First-principles data

According to r²SCAN, NaRu$_2$As$_2$ (I4/mmm) has a volume of 17.9 Å³/atom.